Calculated properties

rev-vdW-DF2 run on NbSiSe [P4/nmm], arsenic replacing silicon (AsSi), site fraction 1/8 (remark: doubtful: it includes the strain energy of another functional's geometry) finished: substitution energy = 0.84 eV
DFT-PBEsol run on NbSn₃S₈, zirconium replacing niobium (ZrNb) in a sheet, site fraction 1/4 finished: substitution energy = -1.63 eV
DFT-PBEsol run on Ca₃SiO [Imma], iridium replacing calcium (IrCa) (10-fold site), site fraction 1/18 (remark: doubtful) finished: substitution energy = 3.91 eV
DFT (LDA) run on Pb₃Sn₂HgTe₆ [Pm], phosphorus replacing tellurium (PTe) (next to 5 Pb and 1 Sn), site fraction 1/12 (remark: doubtful: it includes the strain energy of another functional's geometry) finished: substitution energy = 1.06 eV
DFT-PBEsol run on V₆IrAl [Pm3̄], ruthenium replacing iridium (Ru_Ir), site fraction 1/4 finished: substitution energy = 0.90 eV
r2SCAN-L run on BaGa₂O₄ [Cc], tin replacing gallium (SnGa) (site 1 of 2), site fraction 1/8 (remark: doubtful: it includes the strain energy of another functional's geometry) finished: substitution energy = 1.77 eV
DFT-r2SCAN run on ZrTa₄C₅ [I4/mmm], tungsten replacing tantalum (WTa) (site 2 of 2), site fraction 1/20 finished: substitution energy = 1.91 eV
PET-OMAD-S (machine-learned potential) run on Sc3AsS2 [C2/m], Ge substituting for As, 1 in 5 finished: substitution energy = 0.99 eV
DFT-PBEsol run on ZrNiCuAl [F4̄3m], silver replacing copper (AgCu), site fraction 1/8 finished: substitution energy = 0.66 eV
DFT-HSE06 run on TiCo₆P₄ [P6̄m2], chlorine replacing phosphorus (ClP) (6-fold site), site fraction 1/12 finished: substitution energy = 3.35 eV
BLYP+D3 run on RbAuTe [P6₃/mmc], iodine replacing tellurium (ITe), site fraction 1/8 (remark: doubtful: it includes the strain energy of another functional's geometry) finished: substitution energy = -0.68 eV
OFR2 run on BaPtP₂ [P2/m], palladium replacing platinum (PdPt), site fraction 1/8 (remark: doubtful: it includes the strain energy of another functional's geometry) finished: substitution energy = 0.45 eV